Q: What does ωB97M-V/SMD//B3LYP-D4 with no outer waters give for aqueous [Zr(H3SiO4)(OH)3(H2O)2] (distorted octahedral, singlet, ligand bound by 1 O, protonated at O ×3; ligand, in any protonation state: silicate)?
A: The Zr–ligand Wiberg bond order (O donor) is 0.65, the lowest Zr–OH Wiberg bond index is 0.74, the maximum Zr–OH Wiberg bond index is 0.86, the minimum zirconium–water Wiberg bond index is 0.26 and the greatest Zr–Ow Wiberg index among the water ligands is 0.28.